Relaxed structures from a DFT study of the reaction N-H* + InCp → N-In* + CpH (first ligand exchange) on β-Si3N4(0001) with 6.0 NH2 and 6.0 NH per nm²

They can include metastable forms, forms that only their symmetry keeps from distorting, and reference structures, such as a clean host or a free molecule. Many lattices were held, and may come from another functional. Learned potentials proposed many of the starting structures, and made any amorphous part.

A slab (5 C, 50 H, 1 In, 69 N and 45 Si atoms), relaxed in r2SCAN+rVV10 with the first 60 atoms held:
170
Lattice="13.1581 0 0 -6.5791 11.3953 0 0 0 27.5" pbc="T T F"
H 10.907 0.976 6
H 6.859 1.361 6
H 1.971 1.461 6
H 4.328 4.775 6
H 0.28 5.159 6
H 8.55 5.26 6
H -2.251 8.573 6
H 6.859 8.958 6
H 1.971 9.058 6
H 4.546 1.866 6.36
H -0.657 2.727 6.36
H 9.269 3.005 6.359
H -2.033 5.664 6.36
H 5.922 6.525 6.36
H 2.689 6.803 6.359
H 4.546 9.463 6.36
H -0.657 10.323 6.36
H -3.89 10.602 6.359
N 8.772 0 7.197
Si 10.487 0.212 7.197
Si 7.731 1.379 7.197
Si 1.52 2.207 7.197
N -0.203 2.392 7.197
N 4.609 2.426 7.197
N 8.752 2.779 7.197
N 2.193 3.798 7.197
Si 3.908 4.011 7.197
Si 1.152 5.177 7.197
Si 8.099 6.006 7.197
N -1.97 6.225 7.197
N 6.376 6.191 7.197
N 2.173 6.577 7.197
N -4.386 7.597 7.197
Si -2.672 7.809 7.197
Si 7.731 8.975 7.197
Si 1.52 9.804 7.197
N -0.203 9.989 7.197
N 4.609 10.023 7.197
N -4.406 10.375 7.197
N 4.386 0 8.649
N 10.985 1.02 8.649
N 1.97 1.372 8.649
N 6.783 1.406 8.649
Si 5.059 1.591 8.649
Si -1.152 2.42 8.649
Si 9.251 3.586 8.649
N -2.193 3.799 8.649
N 4.406 4.818 8.649
N 0.203 5.205 8.649
N 8.549 5.171 8.649
Si -1.52 5.389 8.649
Si 5.427 6.218 8.649
Si 2.672 7.384 8.649
N 4.386 7.597 8.649
N -2.173 8.617 8.649
N 1.97 8.969 8.649
N 6.782 9.003 8.649
Si 5.059 9.188 8.649
Si -1.152 10.017 8.649
Si -3.908 11.183 8.649
N 8.772 0 10.131
Si 10.492 0.202 10.103
Si 7.739 1.391 10.102
Si 1.505 2.208 10.102
N -0.221 2.389 10.095
N 4.619 2.414 10.093
N 8.761 2.791 10.093
N 2.192 3.799 10.129
Si 3.914 3.998 10.101
Si 1.159 5.189 10.102
Si 8.086 6.006 10.101
N -1.96 6.211 10.094
N 6.361 6.189 10.094
N 2.181 6.592 10.095
N -4.384 7.596 10.127
Si -2.664 7.796 10.101
Si 7.741 8.985 10.1
Si 1.506 9.806 10.098
N -0.218 9.988 10.094
N 4.616 10.01 10.099
N -4.399 10.389 10.092
N 4.386 0.002 11.64
N 10.983 1.003 11.56
N 1.951 1.378 11.554
N 6.798 1.42 11.556
Si 5.078 1.587 11.554
Si -1.163 2.406 11.559
Si 9.249 3.601 11.555
N -2.191 3.799 11.647
N 4.41 4.8 11.554
N 0.217 5.22 11.556
N 8.532 5.172 11.553
Si -1.503 5.386 11.557
Si 5.417 6.202 11.555
Si 2.67 7.399 11.556
N -2.167 8.598 11.554
N 1.953 8.975 11.556
N 6.799 9.009 11.553
Si 5.081 9.18 11.554
Si -1.169 10.006 11.551
Si -3.912 11.202 11.551
N 4.389 7.595 11.652
N -0.158 2.416 12.94
N 4.56 2.45 12.933
N 8.759 2.723 12.935
N 6.425 6.213 12.936
N -2.013 6.253 12.938
N 2.181 6.52 12.94
N -0.166 10.021 12.935
N 4.575 10.059 12.931
N -4.403 10.327 12.93
Si 10.481 0.231 13.03
Si 7.723 1.369 13.024
Si 1.537 2.207 13.021
Si 3.898 4.021 13.018
Si 1.144 5.157 13.02
Si 8.12 6.002 13.017
Si -2.682 7.825 13.019
Si 7.736 8.961 13.012
Si 1.523 9.826 13.003
N 8.775 -0.001 13.189
N 2.193 3.798 13.178
N 8.772 7.592 13.17
H 4.143 1.816 13.617
H 9.509 2.688 13.627
H -0.497 3.094 13.625
H -2.434 5.62 13.621
H 2.943 6.454 13.62
H 6.074 6.879 13.623
H -3.647 10.279 13.615
H -0.504 10.706 13.614
H 4.496 9.462 13.746
H 1.544 7.959 14.34
N 10.917 1.113 14.443
N 6.716 1.303 14.417
N 2.107 1.379 14.423
N 4.342 4.924 14.419
N 0.145 5.096 14.426
N 8.684 5.175 14.422
N -2.269 8.738 14.42
N 6.754 8.917 14.432
N 1.841 8.929 14.479
H 1.812 0.423 14.566
H 11.893 1.338 14.583
H 6.034 2.037 14.551
H 8.368 4.226 14.572
H 5.323 5.112 14.57
H -0.536 5.833 14.551
H -1.308 9 14.584
H 6.235 9.749 14.675
H 2.811 8.855 14.802
H 10.478 0.79 15.296
H 7.164 1.041 15.285
H 2.074 1.913 15.281
H 3.885 4.646 15.277
H 0.639 4.899 15.287
H 8.654 5.714 15.278
H -2.732 8.472 15.278
H 7.208 8.542 15.254
H 4.736 7.574 15.494
C 4.128 7.995 16.285
H 4.901 10.081 16.466
In 0.906 9.658 16.576
H 2.807 6.293 16.841
C 4.204 9.313 16.781
C 3.11 7.323 16.987
C 3.244 9.46 17.805
C 2.563 8.211 17.938
H 3.147 10.31 18.471
H 1.87 7.949 18.729

A slab (5 C, 50 H, 1 In, 69 N and 45 Si atoms), relaxed in r2SCAN+rVV10 with the first 60 atoms held:
170
Lattice="13.1581 0 0 -6.5791 11.3953 0 0 0 27.5" pbc="T T F"
H 10.907 0.976 6
H 6.859 1.361 6
H 1.971 1.461 6
H 4.328 4.775 6
H 0.28 5.159 6
H 8.55 5.26 6
H -2.251 8.573 6
H 6.859 8.958 6
H 1.971 9.058 6
H 4.546 1.866 6.36
H -0.657 2.727 6.36
H 9.269 3.005 6.359
H -2.033 5.664 6.36
H 5.922 6.525 6.36
H 2.689 6.803 6.359
H 4.546 9.463 6.36
H -0.657 10.323 6.36
H -3.89 10.602 6.359
N 8.772 0 7.197
Si 10.487 0.212 7.197
Si 7.731 1.379 7.197
Si 1.52 2.207 7.197
N -0.203 2.392 7.197
N 4.609 2.426 7.197
N 8.752 2.779 7.197
N 2.193 3.798 7.197
Si 3.908 4.011 7.197
Si 1.152 5.177 7.197
Si 8.099 6.006 7.197
N -1.97 6.225 7.197
N 6.376 6.191 7.197
N 2.173 6.577 7.197
N -4.386 7.597 7.197
Si -2.672 7.809 7.197
Si 7.731 8.975 7.197
Si 1.52 9.804 7.197
N -0.203 9.989 7.197
N 4.609 10.023 7.197
N -4.406 10.375 7.197
N 4.386 0 8.649
N 10.985 1.02 8.649
N 1.97 1.372 8.649
N 6.783 1.406 8.649
Si 5.059 1.591 8.649
Si -1.152 2.42 8.649
Si 9.251 3.586 8.649
N -2.193 3.799 8.649
N 4.406 4.818 8.649
N 0.203 5.205 8.649
N 8.549 5.171 8.649
Si -1.52 5.389 8.649
Si 5.427 6.218 8.649
Si 2.672 7.384 8.649
N 4.386 7.597 8.649
N -2.173 8.617 8.649
N 1.97 8.969 8.649
N 6.782 9.003 8.649
Si 5.059 9.188 8.649
Si -1.152 10.017 8.649
Si -3.908 11.183 8.649
Si 10.491 0.202 10.103
Si 7.738 1.391 10.103
Si 1.504 2.208 10.102
N -0.222 2.39 10.097
N 4.618 2.415 10.094
N 8.761 2.79 10.094
N 2.192 3.799 10.13
Si 3.913 3.998 10.101
Si 1.158 5.188 10.102
Si 8.087 6.006 10.101
N -1.961 6.211 10.095
N 6.361 6.189 10.093
N 2.181 6.591 10.094
N -4.385 7.596 10.127
Si -2.664 7.796 10.101
Si 7.741 8.986 10.099
Si 1.505 9.804 10.101
N -0.219 9.987 10.093
N 4.616 10.01 10.095
N -4.4 10.391 10.093
N 2.192 11.393 10.133
Si 5.082 9.181 11.549
Si -1.174 10.011 11.548
N 4.381 0.007 11.639
N 10.984 1.001 11.56
N 1.949 1.379 11.556
N 6.796 1.422 11.556
Si 5.077 1.591 11.557
Si -1.165 2.405 11.561
Si 9.246 3.6 11.556
N -2.193 3.797 11.649
N 4.408 4.802 11.555
N 0.217 5.223 11.558
N 8.532 5.173 11.554
Si -1.505 5.385 11.557
Si 5.42 6.202 11.555
Si 2.675 7.395 11.552
N 4.391 7.595 11.647
N -2.17 8.601 11.552
N 1.952 8.968 11.563
N 6.799 9.013 11.553
Si -3.915 11.204 11.553
N -0.16 2.414 12.943
N 4.57 2.457 12.94
N 8.749 2.725 12.937
N 6.423 6.214 12.937
N -2.014 6.255 12.936
N 2.195 6.516 12.941
N -0.171 10.04 12.926
N 4.564 10.054 12.924
N -4.405 10.326 12.932
Si 10.471 0.227 13.026
Si 7.717 1.367 13.027
Si 1.536 2.207 13.023
Si 3.898 4.023 13.018
Si 1.144 5.159 13.02
Si 8.119 6.004 13.018
Si -2.683 7.826 13.017
Si 7.731 8.962 13.014
Si 1.518 9.823 13.003
N 2.193 3.798 13.178
N 8.771 7.594 13.171
N 2.189 11.393 13.18
H 4.16 1.823 13.628
H 9.497 2.696 13.631
H -0.506 3.081 13.634
H -2.427 5.623 13.624
H 2.986 6.401 13.582
H 6.079 6.89 13.62
H -3.649 10.282 13.617
H -0.512 10.72 13.607
H 4.364 9.428 13.697
H 1.711 7.912 14.252
N 10.904 1.103 14.444
N 6.729 1.28 14.43
N 2.107 1.379 14.426
N 4.323 4.947 14.418
N 0.149 5.109 14.429
N 8.681 5.177 14.425
N -2.256 8.734 14.419
N 6.744 8.898 14.427
N 1.85 8.905 14.478
H 1.803 0.426 14.568
H 11.878 1.305 14.622
H 6.073 2.02 14.63
H 8.36 4.231 14.578
H 5.302 5.155 14.565
H -0.516 5.861 14.556
H -1.28 8.937 14.583
H 6.157 9.686 14.658
H 1.098 9.158 15.14
H 10.404 0.849 15.286
H 7.164 0.904 15.261
H 2.062 1.914 15.283
H 3.876 4.65 15.276
H 0.645 4.91 15.288
H 8.652 5.72 15.278
H -2.713 8.447 15.275
H 7.2 8.543 15.257
H -0.785 10.43 16.247
In 3.471 8.882 16.262
H -0.549 7.814 16.822
C 0.014 9.97 16.817
C 0.133 8.6 17.128
H 7.859 0.322 17.391
C 1.106 10.647 17.397
C 1.292 8.417 17.906
C 1.895 9.697 18.089
H 1.605 7.493 18.378
H 2.695 9.929 18.783

A slab (5 C, 50 H, 1 In, 69 N and 45 Si atoms), relaxed in r2SCAN+rVV10 with the first 60 atoms held:
170
Lattice="13.1581 0 0 -6.5791 11.3953 0 0 0 27.5" pbc="T T F"
H 10.907 0.976 6
H 6.859 1.361 6
H 1.971 1.461 6
H 4.328 4.775 6
H 0.28 5.159 6
H 8.55 5.26 6
H -2.251 8.573 6
H 6.859 8.958 6
H 1.971 9.058 6
H 4.546 1.866 6.36
H -0.657 2.727 6.36
H 9.269 3.005 6.359
H -2.033 5.664 6.36
H 5.922 6.525 6.36
H 2.689 6.803 6.359
H 4.546 9.463 6.36
H -0.657 10.323 6.36
H -3.89 10.602 6.359
N 8.772 0 7.197
Si 10.487 0.212 7.197
Si 7.731 1.379 7.197
Si 1.52 2.207 7.197
N -0.203 2.392 7.197
N 4.609 2.426 7.197
N 8.752 2.779 7.197
N 2.193 3.798 7.197
Si 3.908 4.011 7.197
Si 1.152 5.177 7.197
Si 8.099 6.006 7.197
N -1.97 6.225 7.197
N 6.376 6.191 7.197
N 2.173 6.577 7.197
N -4.386 7.597 7.197
Si -2.672 7.809 7.197
Si 7.731 8.975 7.197
Si 1.52 9.804 7.197
N -0.203 9.989 7.197
N 4.609 10.023 7.197
N -4.406 10.375 7.197
N 4.386 0 8.649
N 10.985 1.02 8.649
N 1.97 1.372 8.649
N 6.783 1.406 8.649
Si 5.059 1.591 8.649
Si -1.152 2.42 8.649
Si 9.251 3.586 8.649
N -2.193 3.799 8.649
N 4.406 4.818 8.649
N 0.203 5.205 8.649
N 8.549 5.171 8.649
Si -1.52 5.389 8.649
Si 5.427 6.218 8.649
Si 2.672 7.384 8.649
N 4.386 7.597 8.649
N -2.173 8.617 8.649
N 1.97 8.969 8.649
N 6.782 9.003 8.649
Si 5.059 9.188 8.649
Si -1.152 10.017 8.649
Si -3.908 11.183 8.649
N 8.773 0 10.132
Si 10.494 0.2 10.101
Si 7.739 1.39 10.101
Si 1.505 2.208 10.101
N -0.219 2.392 10.094
N 4.617 2.412 10.092
N 8.76 2.793 10.095
N 2.193 3.798 10.129
Si 3.914 3.998 10.101
Si 1.159 5.189 10.102
Si 8.084 6.007 10.102
N -1.962 6.211 10.094
N 6.359 6.191 10.095
N 2.181 6.591 10.095
N -4.386 7.597 10.133
Si -2.665 7.797 10.101
Si 7.738 8.988 10.101
Si 1.506 9.804 10.1
N -0.218 9.988 10.093
N 4.618 10.01 10.094
N -4.399 10.389 10.093
N 10.991 1.003 11.555
N 1.95 1.375 11.554
N 6.795 1.42 11.554
Si 5.075 1.585 11.552
Si -1.163 2.409 11.556
Si 9.246 3.604 11.556
N -2.193 3.799 11.647
N 4.413 4.797 11.555
N 0.215 5.22 11.556
N 8.531 5.177 11.556
Si -1.504 5.386 11.555
Si 5.414 6.203 11.558
Si 2.667 7.399 11.557
N -2.166 8.598 11.556
N 1.951 8.973 11.556
N 6.795 9.019 11.557
Si 5.075 9.183 11.555
Si -1.164 10.005 11.554
Si -3.911 11.2 11.553
N -2.193 11.394 11.641
N 4.386 7.596 11.65
N -0.159 2.42 12.938
N 4.56 2.445 12.931
N 8.752 2.728 12.937
N -2.017 6.249 12.938
N 6.424 6.222 12.937
N 2.178 6.523 12.941
N -0.16 10.022 12.937
N 4.557 10.049 12.936
N -4.397 10.321 12.935
Si 10.475 0.23 13.017
Si 7.721 1.368 13.017
Si 1.537 2.209 13.017
Si 3.899 4.017 13.019
Si 1.146 5.16 13.018
Si 8.117 6.009 13.019
Si -2.68 7.823 13.018
Si 7.728 8.962 13.015
Si 1.534 9.812 13.013
N 8.77 0.004 13.181
N 2.192 3.797 13.176
N -4.385 7.598 13.185
H 4.145 1.813 13.617
H 9.509 2.683 13.621
H -0.493 3.104 13.619
H -2.441 5.615 13.617
H 2.949 6.454 13.609
H 6.078 6.888 13.628
H 4.118 9.417 13.606
H -3.637 10.274 13.615
H -0.495 10.71 13.613
N 10.917 1.129 14.425
N 6.719 1.297 14.424
N 2.1 1.376 14.421
N 4.339 4.91 14.413
N 0.146 5.091 14.426
N 8.678 5.177 14.426
N -2.237 8.726 14.424
N 6.724 8.917 14.426
N 2.096 8.975 14.417
H 1.805 8.011 14.52
H -1.256 8.942 14.545
H 6.064 9.68 14.517
H 1.792 0.423 14.558
H 11.896 1.345 14.552
H 6.051 2.045 14.556
H 8.356 4.228 14.566
H 5.305 5.152 14.575
H -0.526 5.836 14.552
H 10.491 0.803 15.283
H 7.218 1.091 15.28
H 2.059 1.913 15.278
H 3.844 4.733 15.275
H 0.653 4.897 15.282
H 8.627 5.717 15.28
H -2.654 8.393 15.284
H 7.244 8.785 15.286
H 1.999 9.492 15.282
H 4.339 8.062 15.607
C 4.29 7.355 16.423
H 6.417 6.743 16.668
H 2.103 7.236 16.852
C 5.385 6.652 16.981
C 3.112 6.907 17.069
C 4.886 5.767 17.971
C 3.478 5.925 18.025
H 5.472 5.076 18.563
H 2.803 5.385 18.676
In 4.483 8.188 18.879

A slab (5 C, 50 H, 1 In, 69 N and 45 Si atoms), relaxed in r2SCAN+rVV10 with the first 60 atoms held:
170
Lattice="13.1581 0 0 -6.5791 11.3953 0 0 0 27.5" pbc="T T F"
H 10.907 0.976 6
H 6.859 1.361 6
H 1.971 1.461 6
H 4.328 4.775 6
H 0.28 5.159 6
H 8.55 5.26 6
H -2.251 8.573 6
H 6.859 8.958 6
H 1.971 9.058 6
H 4.546 1.866 6.36
H -0.657 2.727 6.36
H 9.268 3.005 6.359
H -2.033 5.664 6.36
H 5.922 6.525 6.36
H 2.69 6.803 6.359
H 4.546 9.463 6.36
H -0.657 10.323 6.36
H -3.89 10.602 6.359
N 8.772 0 7.197
Si 10.487 0.212 7.197
Si 7.731 1.378 7.197
Si 1.52 2.207 7.197
N -0.203 2.392 7.197
N 4.609 2.426 7.197
N 8.752 2.779 7.197
N 2.193 3.798 7.197
Si 3.908 4.011 7.197
Si 1.152 5.177 7.197
Si 8.099 6.006 7.197
N -1.97 6.225 7.197
N 6.376 6.19 7.197
N 2.173 6.577 7.197
N -4.386 7.597 7.197
Si -2.672 7.809 7.197
Si 7.731 8.975 7.197
Si 1.52 9.804 7.197
N -0.203 9.989 7.197
N 4.609 10.023 7.197
N -4.406 10.375 7.197
N 4.386 0 8.649
N 10.985 1.02 8.649
N 1.97 1.372 8.649
N 6.782 1.406 8.649
Si 5.059 1.591 8.649
Si -1.152 2.42 8.649
Si 9.251 3.586 8.649
N -2.193 3.798 8.649
N 4.406 4.818 8.649
N 0.203 5.205 8.649
N 8.549 5.171 8.649
Si -1.52 5.39 8.649
Si 5.427 6.218 8.649
Si 2.672 7.384 8.649
N 4.386 7.597 8.649
N -2.173 8.617 8.649
N 1.97 8.969 8.649
N 6.782 9.003 8.649
Si 5.059 9.188 8.649
Si -1.152 10.017 8.649
Si -3.908 11.183 8.649
N 8.772 0 10.132
Si 10.494 0.201 10.102
Si 7.738 1.39 10.102
Si 1.505 2.208 10.102
N -0.219 2.391 10.094
N 4.617 2.413 10.094
N 8.759 2.792 10.094
N 2.193 3.798 10.131
Si 3.914 3.998 10.101
Si 1.159 5.189 10.102
Si 8.085 6.007 10.102
N -1.962 6.212 10.094
N 6.36 6.191 10.095
N 2.181 6.591 10.095
N -4.386 7.598 10.132
Si -2.665 7.797 10.102
Si 7.738 8.987 10.101
Si 1.506 9.805 10.101
N -0.218 9.988 10.094
N 4.617 10.01 10.095
N -4.4 10.389 10.094
N 4.386 0 11.644
N 10.991 1.002 11.555
N 1.951 1.375 11.556
N 6.795 1.419 11.556
Si 5.076 1.586 11.555
Si -1.163 2.409 11.555
Si 9.245 3.602 11.556
N -2.194 3.799 11.647
N 4.412 4.801 11.555
N 0.216 5.219 11.556
N 8.531 5.175 11.556
Si -1.504 5.386 11.556
Si 5.416 6.207 11.557
Si 2.667 7.399 11.556
N -2.166 8.599 11.556
N 1.954 8.974 11.556
N 6.794 9.017 11.555
Si 5.074 9.185 11.557
Si -1.164 10.005 11.555
Si -3.912 11.199 11.555
N 4.386 7.598 11.651
N -0.157 2.426 12.936
N 4.561 2.449 12.935
N 8.752 2.726 12.937
N 6.423 6.221 12.937
N -2.016 6.25 12.939
N 2.175 6.524 12.938
N -0.159 10.02 12.937
N 4.56 10.053 12.94
N -4.4 10.32 12.936
Si 10.475 0.233 13.021
Si 7.722 1.365 13.02
Si 1.537 2.21 13.018
Si 3.898 4.022 13.016
Si 1.145 5.161 13.018
Si 8.117 6.006 13.02
Si -2.679 7.823 13.019
Si 7.73 8.957 13.011
Si 1.535 9.81 13.013
N 8.771 0.001 13.185
N 2.194 3.799 13.179
N -4.384 7.595 13.18
H 4.139 1.817 13.617
H 9.513 2.675 13.617
H -0.49 3.116 13.611
H -2.438 5.617 13.619
H 2.935 6.473 13.618
H 6.079 6.889 13.627
H 4.142 9.421 13.624
H -3.638 10.268 13.615
H -0.495 10.706 13.616
N 10.914 1.152 14.412
N 6.72 1.293 14.425
N 2.098 1.376 14.423
N 4.343 4.921 14.42
N 0.145 5.09 14.424
N 8.677 5.176 14.427
N -2.245 8.728 14.425
N 6.725 8.911 14.424
N 2.075 8.963 14.429
H 1.796 0.42 14.549
H 11.889 1.391 14.529
H 1.729 8.015 14.525
H 6.079 9.686 14.515
H 6.047 2.036 14.555
H 8.371 4.222 14.56
H 5.325 5.119 14.561
H -0.531 5.83 14.559
H -1.266 8.942 14.56
H 10.495 0.853 15.282
H 7.216 1.089 15.284
H 2.033 1.904 15.283
H 3.9 4.62 15.279
H 0.634 4.87 15.282
H 8.616 5.71 15.284
H -2.677 8.407 15.282
H 7.251 8.791 15.283
H 1.931 9.488 15.283
H 5.631 10.954 16.358
In 4.359 7.947 16.63
H 2.99 10.936 16.881
C 5.145 10.409 17.156
C 3.755 10.402 17.433
C 5.787 9.624 18.146
H 6.853 9.454 18.228
C 3.542 9.615 18.591
C 4.797 9.138 19.031
H 2.588 9.428 19.066
H 4.969 8.51 19.895

A slab (45 H, 69 N and 45 Si atoms), relaxed in r2SCAN+rVV10 with the first 60 atoms held:
159
Lattice="13.1581 0 0 -6.5791 11.3953 0 0 0 27.5" pbc="T T F"
H 10.907 0.976 6
H 6.859 1.361 6
H 1.971 1.461 6
H 4.328 4.775 6
H 0.28 5.159 6
H 8.55 5.26 6
H -2.251 8.573 6
H 6.859 8.958 6
H 1.971 9.058 6
H 4.546 1.866 6.36
H -0.657 2.727 6.36
H 9.268 3.005 6.359
H -2.033 5.664 6.36
H 5.922 6.525 6.36
H 2.69 6.803 6.359
H 4.546 9.463 6.36
H -0.657 10.323 6.36
H -3.89 10.602 6.359
N 8.772 0 7.197
Si 10.487 0.212 7.197
Si 7.731 1.378 7.197
Si 1.52 2.207 7.197
N -0.203 2.392 7.197
N 4.609 2.426 7.197
N 8.752 2.779 7.197
N 2.193 3.798 7.197
Si 3.908 4.011 7.197
Si 1.152 5.177 7.197
Si 8.099 6.006 7.197
N -1.97 6.225 7.197
N 6.376 6.19 7.197
N 2.173 6.577 7.197
N -4.386 7.597 7.197
Si -2.672 7.809 7.197
Si 7.731 8.975 7.197
Si 1.52 9.804 7.197
N -0.203 9.989 7.197
N 4.609 10.023 7.197
N -4.406 10.375 7.197
N 4.386 0 8.649
N 10.985 1.02 8.649
N 1.97 1.372 8.649
N 6.782 1.406 8.649
Si 5.059 1.591 8.649
Si -1.152 2.42 8.649
Si 9.251 3.586 8.649
N -2.193 3.798 8.649
N 4.406 4.818 8.649
N 0.203 5.205 8.649
N 8.549 5.171 8.649
Si -1.52 5.39 8.649
Si 5.427 6.218 8.649
Si 2.672 7.384 8.649
N 4.386 7.597 8.649
N -2.173 8.617 8.649
N 1.97 8.969 8.649
N 6.782 9.003 8.649
Si 5.059 9.188 8.649
Si -1.152 10.017 8.649
Si -3.908 11.183 8.649
N 8.772 0 10.13
Si 10.493 0.2 10.102
Si 7.738 1.39 10.101
Si 1.506 2.208 10.101
N -0.219 2.391 10.094
N 4.617 2.413 10.094
N 8.76 2.792 10.094
N 2.193 3.799 10.133
Si 3.913 3.998 10.101
Si 1.159 5.189 10.102
Si 8.085 6.007 10.102
N -1.963 6.211 10.094
N 6.36 6.19 10.094
N 2.182 6.59 10.094
N -4.386 7.597 10.133
Si -2.665 7.797 10.102
Si 7.738 8.987 10.102
Si 1.506 9.805 10.102
N -0.219 9.989 10.094
N 4.618 10.01 10.094
N -4.399 10.389 10.094
N 4.386 0 11.647
N 10.991 1.002 11.556
N 1.951 1.376 11.555
N 6.794 1.42 11.555
Si 5.075 1.587 11.556
Si -1.163 2.408 11.556
Si 9.246 3.601 11.556
N -2.193 3.798 11.646
N 4.411 4.801 11.555
N 0.215 5.218 11.555
N 8.532 5.175 11.555
Si -1.505 5.385 11.556
Si 5.416 6.207 11.556
Si 2.667 7.4 11.556
N 4.386 7.597 11.648
N -2.167 8.6 11.556
N 1.952 8.973 11.556
N 6.795 9.018 11.555
Si 5.075 9.184 11.556
Si -1.163 10.006 11.556
Si -3.912 11.198 11.556
N -0.158 2.419 12.938
N 4.561 2.452 12.937
N 8.754 2.725 12.938
N -2.019 6.249 12.937
N 6.422 6.219 12.937
N 2.175 6.522 12.938
N -0.157 10.018 12.937
N 4.564 10.05 12.938
N -4.404 10.321 12.938
Si 10.476 0.227 13.018
Si 7.724 1.364 13.017
Si 1.537 2.209 13.017
Si 3.897 4.025 13.017
Si 1.144 5.161 13.017
Si 8.116 6.008 13.017
Si -2.682 7.823 13.017
Si 7.724 8.96 13.018
Si 1.537 9.807 13.017
N 8.772 0.001 13.18
N 2.193 3.798 13.18
N -4.386 7.597 13.18
H 4.137 1.818 13.617
H 9.516 2.673 13.616
H -0.494 3.102 13.619
H -2.446 5.617 13.616
H 2.937 6.469 13.616
H 6.085 6.902 13.618
H 4.142 9.416 13.619
H -3.643 10.271 13.617
H -0.494 10.702 13.616
N 10.913 1.129 14.425
N 6.721 1.293 14.423
N 2.103 1.377 14.422
N 4.338 4.929 14.422
N 0.141 5.089 14.423
N 8.679 5.175 14.423
N -2.241 8.728 14.423
N 6.721 8.889 14.423
N 2.1 8.975 14.423
H 8.376 4.218 14.549
H 5.319 5.139 14.549
H -0.535 5.832 14.546
H 1.796 0.422 14.553
H 11.891 1.341 14.565
H 6.049 2.037 14.554
H 1.797 8.018 14.55
H -1.26 8.938 14.55
H 6.048 9.633 14.551
H 10.474 0.816 15.281
H 7.215 1.081 15.28
H 2.039 1.91 15.279
H 3.913 4.606 15.281
H 0.638 4.892 15.281
H 8.609 5.704 15.282
H -2.667 8.403 15.281
H 7.213 8.679 15.282
H 2.026 9.506 15.281

A slab (44 H, 1 In, 69 N and 45 Si atoms), relaxed in r2SCAN+rVV10 with the first 60 atoms held:
159
Lattice="13.1581 0 0 -6.5791 11.3953 0 0 0 27.5" pbc="T T F"
H 10.907 0.976 6
H 6.859 1.361 6
H 1.971 1.461 6
H 4.328 4.775 6
H 0.28 5.159 6
H 8.55 5.26 6
H -2.251 8.573 6
H 6.859 8.958 6
H 1.971 9.058 6
H 4.546 1.866 6.36
H -0.657 2.727 6.36
H 9.269 3.005 6.359
H -2.033 5.664 6.36
H 5.922 6.525 6.36
H 2.689 6.803 6.359
H 4.546 9.463 6.36
H -0.657 10.323 6.36
H -3.89 10.602 6.359
N 8.772 0 7.197
Si 10.487 0.212 7.197
Si 7.731 1.379 7.197
Si 1.52 2.207 7.197
N -0.203 2.392 7.197
N 4.609 2.426 7.197
N 8.752 2.779 7.197
N 2.193 3.798 7.197
Si 3.908 4.011 7.197
Si 1.152 5.177 7.197
Si 8.099 6.006 7.197
N -1.97 6.225 7.197
N 6.376 6.191 7.197
N 2.173 6.577 7.197
N -4.386 7.597 7.197
Si -2.672 7.809 7.197
Si 7.731 8.975 7.197
Si 1.52 9.804 7.197
N -0.203 9.989 7.197
N 4.609 10.023 7.197
N -4.406 10.375 7.197
N 4.386 0 8.649
N 10.985 1.02 8.649
N 1.97 1.372 8.649
N 6.783 1.406 8.649
Si 5.059 1.591 8.649
Si -1.152 2.42 8.649
Si 9.251 3.586 8.649
N -2.193 3.799 8.649
N 4.406 4.818 8.649
N 0.203 5.205 8.649
N 8.549 5.171 8.649
Si -1.52 5.389 8.649
Si 5.427 6.218 8.649
Si 2.672 7.384 8.649
N 4.386 7.597 8.649
N -2.173 8.617 8.649
N 1.97 8.969 8.649
N 6.782 9.003 8.649
Si 5.059 9.188 8.649
Si -1.152 10.017 8.649
Si -3.908 11.183 8.649
Si 10.49 0.195 10.099
Si 7.738 1.387 10.096
Si 1.508 2.207 10.099
N -0.215 2.381 10.09
N 4.615 2.41 10.095
N 8.76 2.788 10.085
N 2.195 3.798 10.127
Si 3.914 3.997 10.099
Si 1.165 5.191 10.098
Si 8.085 6.007 10.099
N -1.959 6.215 10.089
N 6.36 6.191 10.094
N 2.181 6.594 10.096
N -4.383 7.596 10.133
Si -2.66 7.804 10.105
Si 7.737 8.984 10.101
Si 1.495 9.801 10.111
N -0.23 9.993 10.11
N 4.617 10.007 10.093
N -4.399 10.387 10.097
N 2.19 11.394 10.131
Si -1.161 2.39 11.548
Si 9.263 3.602 11.532
N 0.222 5.213 11.55
N 8.529 5.166 11.548
Si -1.494 5.365 11.53
N 10.995 0.986 11.557
N 1.953 1.377 11.555
N 6.795 1.436 11.555
Si 5.072 1.586 11.556
N -2.18 3.784 11.612
N 4.412 4.799 11.552
Si 5.41 6.209 11.552
Si 2.655 7.414 11.561
N 4.379 7.594 11.647
N -2.171 8.596 11.572
N 1.948 8.984 11.569
N 6.789 9.009 11.552
Si 5.067 9.181 11.556
Si -1.135 10.002 11.622
Si -3.913 11.197 11.555
N 4.38 0.001 11.674
N -0.162 2.414 12.934
N 4.563 2.455 12.942
N 8.808 2.717 12.908
N -2.034 6.199 12.908
N 6.415 6.211 12.935
N 2.169 6.523 12.939
N 4.556 10.034 12.945
N -4.426 10.313 12.931
Si 10.469 0.209 13.018
Si 7.761 1.374 12.986
Si 1.53 2.211 13.012
Si 3.896 4.032 13.015
Si 1.144 5.159 13.014
Si 8.108 5.991 13.011
Si -2.692 7.764 12.991
Si 7.712 8.943 13.014
Si 1.456 9.812 13.038
N -0.206 10.044 13.022
N 2.195 3.796 13.18
N 8.762 7.583 13.173
N 2.183 11.391 13.188
H 4.097 1.835 13.607
H 9.577 2.649 13.578
H -0.499 3.099 13.613
H -2.457 5.565 13.588
H 2.926 6.483 13.623
H 6.086 6.9 13.614
H 4.087 9.401 13.598
H -3.755 10.383 13.691
N 10.914 1.121 14.421
N 2.088 1.376 14.42
N 6.809 1.521 14.442
H 6.165 2.308 14.433
N 4.337 4.929 14.423
N 0.135 5.074 14.415
N 8.673 5.155 14.415
N 6.719 8.873 14.423
N 2.087 8.982 14.432
H 11.897 1.328 14.54
H 8.401 4.185 14.512
H 5.314 5.159 14.549
H -0.571 5.787 14.534
N -2.165 8.482 14.487
H 6.02 9.594 14.54
H 1.708 0.461 14.616
H 1.792 8.024 14.571
H -1.183 8.3 14.673
In -1.263 10.93 14.86
H 10.508 0.773 15.281
H 7.393 1.559 15.272
H 2.141 1.935 15.261
H 3.912 4.608 15.283
H 0.619 4.874 15.28
H 8.562 5.662 15.283
H -2.72 8.18 15.28
H 7.203 8.668 15.287
H 2.033 9.511 15.293
